{"formula": "interstitial O2 in amorphous In-Zn-O (In:Zn = 1:5)", "case": "at a site beside a void where it rests at charge 0 as a triplet O2 molecule, with O bonded to Zn at 2.33 Å, Zn at 2.38 Å, Zn at 2.41 Å, and O bonded to Zn at 2.23 Å, Zn at 2.45 Å", "xc": "DFT (r2SCAN)", "remark": "a learned potential made the glass; not checked against measurements, and a related check on crystals missed; one site in one model; in a larger cell the conduction band may take its electrons", "charge-state transition level (1−/2−) under the CBM [eV]": -0.03}
{"formula": "amorphous Si3N4 with 4.3 NH2 and 4.3 NH per nm²", "case": "C atom (in a molecule with no bond to the surface; bonded to 3 H and C; one of 2 alike) of intact adsorbed iPrOH, coverage 0.86 per nm²", "xc": "r²SCAN on r²SCAN+rVV10 geometries", "remark": "one small patch, and a learned potential made the glass; the surface is metastable, as it has a lower form", "ground-state Bader charge of C [e]": 0.04, "Bader atomic charge q(C) in the core-hole final state, hole charge counted [e]": -1.10, "extra electrons in the adsorbate's Bader volumes with the core hole relative to the ground state (overestimate of charge transfer)": 0.07, "difference between the highest and lowest initial-state C 1s shifts of like atoms [eV]": 0.10}
{"formula": "monoclinic HfO2", "case": "Sn on the Hf site paired with an interstitial N atom, charge +2, spin 1/2, about C1 symmetry, nucleus: Hf with 7 O at 2.06 to 2.27 Å and 1 N at 2.38 Å, 2.38 Å from the atom with the most spin", "xc": "PBEsol on HSE06 geometries", "net spin within the atom's Voronoi cell [electrons]": -0.006}
{"formula": "PtAl", "sg": "P213", "case": "free-standing 4.88 nm thick (100) film, 40 atomic layers, both faces Al/Pt-terminated and cut 0.92 Å above the next Al/Pt layer, 300 K, current along the more conductive in-plane <100> axis, by projection on atomic spheres", "xc": "DFT (r2SCAN)", "layer-resolved ballistic conductance fraction (layer 25 from the top, mixed Al–Pt plane) [%]": 2.1, "layer-resolved ballistic conductance fraction (layer 26 from the top, mixed Al–Pt plane) [%]": 2.3, "layer-resolved ballistic conductance fraction (layer 27 from the top, mixed Al–Pt plane) [%]": 2.1, "layer-resolved ballistic conductance fraction (layer 28 from the top, mixed Al–Pt plane) [%]": 2.1, "layer-resolved ballistic conductance fraction (layer 29 from the top, mixed Al–Pt plane) [%]": 2.0, "layer-resolved ballistic conductance fraction (layer 30 from the top, mixed Al–Pt plane) [%]": 2.1}
{"formula": "HfZrO4", "sg": "#7", "case": "Mg on the Hf site paired with W on the Hf site, ordered alloy, ground-state structure in each charge state", "xc": "hybrid DFT (HSE06)", "remark": "the supercell may bias an open shell's anisotropy; it may have changed its form; not checked against measurements", "formation energy at +2% (001) biaxial strain relative to the unstrained crystal, charge state -1, Fermi level at the valence band maximum [meV]": -22}
{"formula": "WC", "sg": "#187", "case": "Hf diffusion by exchange with a vacancy, substitutional on the W site, paired with V_W", "xc": "RPBE on r²SCAN geometries", "remark": "not checked against measurements; may not be converged with the cell's size", "solute–vacancy binding energy (positive = attractive) [eV]": 0.58}
{"formula": "gaseous MoCl5(py)", "case": "name: pentachloro(pyridine)molybdenum", "xc": "ωB97M-V//ωB97X-D3(BJ)", "remark": "not checked against measurements; far from the other functionals", "vertical ionization energy [eV]": 8.88, "adiabatic IE [eV]": 8.72, "adiabatic electron affinity (AEA) [eV]": 4.05, "VDE of the anion [eV]": 4.20}
{"formula": "cubic AlAs", "case": "Ni on the Al site, minimum-energy configuration at every charge state", "xc": "DD-r²SCAN", "remark": "not checked against measurements", "charge-state transition level (1−/2−) referenced to the VBM [eV]": 2.18, "linear pressure coefficient of ε(-1/-2) − E_VBM [meV/GPa]": 1, "pressure coefficient of the (-1/-2) transition level relative to the conduction band, as depth below the CBM [meV/GPa]": -19}
{"formula": "α-Ga2O3 (R-3c) with Nb on 6.25% of the Ga sites (2.6×10²¹ cm⁻³)", "case": "periodic array of neutral dopants, at the undoped r2SCAN lattice, no spin-orbit coupling", "xc": "LAK on r²SCAN geometries", "remark": "not checked against measurements", "scattering potential of the dopant for conduction electrons (product of cell volume and r.m.s. matrix element, wave vector change 0.86 Å⁻¹, 1.91 eV from the band edge) [eV Å³]": 17}
{"formula": "AlN (10-10) surface, NH2:Al = 1:1 and H:N = 1:1 in the top layer, NH2 on Al and H on N", "case": "reaction N-AlMe(OiPr)* + NH2 → N-Al(NH2)(OiPr)* + Me (ligand's substitution by a radical; following N-H* + AlMe2(OiPr) → N-AlMe(OiPr)* + CH4; the grafted Al is bonded to one N and one NH2 of the surface), 0.93 nm² surface cell", "xc": "transition-state theory on HSE06-D3(BJ)//r²SCAN+rVV10", "remark": "not checked against measurements", "log10(k/s⁻¹) from the adsorbed state at 300 °C": 0.7, "log10(k/s⁻¹) from the adsorbed state at 400 °C": 2.5}
{"formula": "the gas-phase protolysis NbHF4 + H2 → NbH2F3 + HF", "xc": "transition-state theory with Eckart tunneling on PW6B95-D3(BJ)//ωB97X-D3(BJ)", "remark": "the same calculation in ωB97M-V missed its lab check on rates", "log10 of the high-pressure-limit rate constant (cm³ molecule⁻¹ s⁻¹) at 100 °C": -33.2, "log10 of the high-pressure-limit rate constant (cm³ molecule⁻¹ s⁻¹) at 200 °C": -28.7, "log10 of the high-pressure-limit rate constant (cm³ molecule⁻¹ s⁻¹) at 300 °C": -25.7, "log10 of the high-pressure-limit rate constant (cm³ molecule⁻¹ s⁻¹) at 400 °C": -23.6}
{"formula": "amorphous InGaZnO4", "case": "O atom (bonded to 2 In, 1 Ga and 1 Zn; 2.94 Å from the defect) at an O vacancy with one H 2.3 Å away (charge -1; as H on metal; the missing O was bonded to 3 In and 1 Ga; the metals nearest to the vacant site are In at 1.9 Å, In at 1.9 Å, Ga at 2.1 Å, In at 2.6 Å and Ga at 3.6 Å)", "xc": "DFT (r2SCAN)", "remark": "such values missed their lab check; a learned potential made the glass; it may ionize in a larger cell; metals trap two of the electrons, and in HSE06 such forms are almost never as stable as charge +1", "¹⁷O quadrupolar coupling constant C_Q [MHz]": 3.63, "asymmetry ηQ of the quadrupole coupling tensor": 0.84}
{"formula": "Si3Ge (P-4m2) with Te on 0.694% of the Si sites (2.5×10²⁰ cm⁻³)", "case": "ordered alloy, periodic array of neutral dopants, site beside 2 Si and 2 Ge, at the undoped r2SCAN lattice, site symmetry mm2, no spin-orbit coupling", "xc": "TASK on r²SCAN geometries", "remark": "not checked against measurements; another form is close in energy, and other methods may prefer it; its carriers are neither clearly free nor bound", "calculated Δ(EC − EV) on doping for the host-like band edges [eV]": -0.030}
{"formula": "additional Ar atom in a-Ti37Al27C36", "case": "in one cell, at the most stable site, with nearby atoms Ti 2.67, C 2.85, Al 2.89, Ti 2.89, Ti 3.12 Å away, without zero-point energy", "xc": "DFT (r2SCAN)", "remark": "not checked against measurements; the glass itself settled at a site, which makes this unsure; a most stable site has a host atom moved to another place, and a lower one may have been missed; a learned potential made the glass", "Es at the lowest-energy site per atom, relative to gas-phase Ar [eV]": 3.51}
{"formula": "a shorted capacitor of polar (Pca21) Hf0.5Zr0.5O2 (111) between Ru(0001) electrodes", "case": "6 cation planes thick, ordered alloy, hcp Ru strained to fit the film, abrupt single-domain model, polarization counted from cubic fluorite, with Nb in place of the metal of the electrode's first plane at its top interface, polarized away from the top interface, at the interface that the polarization points away from", "xc": "r²SCAN+rVV10", "remark": "not checked against measurements", "areal number density of film Hf to electrode Nb contacts [per nm²]": 15.5, "d_min(Hf_film–Nb_electrode) [Å]": 3.08, "interatomic distance averaged over Hf(film)···Nb(electrode) contacts [Å]": 3.36}
{"formula": "hydroxyl-covered (0001) face of alpha-Al2O3 with 15.3 bridged OH groups/nm²", "case": "band of the bend of OH bonded to two Al (the highest in wavenumber of 3 such; 2 modes per cell) at the reacting site after the step O-H* + (O)2HfCl2* → (O)3HfCl* + HCl (earlier: HfCl4 binds at O-H and loses Cl as HCl, then the grafted group loses Cl as HCl to another O-H), cell area 1.4 nm²", "xc": "DFT (PBEsol)", "remark": "such values missed their lab check in r2SCAN+rVV10; the product may have lower forms", "mean harmonic wavenumber weighted by IR intensity [cm⁻¹]": 1051}